DFT results

| formula | space group | functional | result |
|---|---|---|---|
| orthorhombic Mn₂SnBi | Pnma | DFT-r2SCAN | net spin moment 1.79 μB/atom |
| trigonal MnZn₂As₂ | P3̄m1 | DFT-r2SCAN | mass per unit volume 5.99 g/cm³; E_coh 2.63 eV atom⁻¹; total density of states (TDOS) at EF 0.018 per eV per atom |